[rev-vdW-DF2] the reaction CCHCHCC(CHC)CHO* → CCHCCHO* + CCHCHC* on Ru(10-15): breaking C–C bond length in the transition state = 1.92 Å, magnitude of the imaginary frequency at the transition state in the rigid-slab approximation = 391 cm⁻¹, net atomic Bader charges summed over the adsorbate in the transition state = -2.23 e, ZPE correction to Ea,fwd = -0.05 eV